| Crystal | Space group | Theory | r2SCAN-BTE κl ∥ a at 300 K [W/(m K)] | κL along b at 300 K (r2SCAN, phonon BTE) [W/(m K)] | c-axis lattice thermal conductivity at 300 K from the Boltzmann transport equation with r2SCAN [W/(m K)] | Phonon mean free path at 50% cumulative lattice thermal conductivity at 300 K (BTE, r2SCAN) [nm] | Average lattice thermal conductivity κL at 300 K without isotope scattering (Boltzmann transport equation, r2SCAN) [W/(m K)] | 4-phonon to total scattering rate ratio for heat-carrying modes (phonon BTE, r2SCAN, 300 K) [%] |
|---|---|---|---|---|---|---|---|---|
| NaRhGeO4 | P4122 | DFT (r2SCAN) | 17.24 | 17.24 | 18.38 | 113.8 | 17.85 | 2.7 |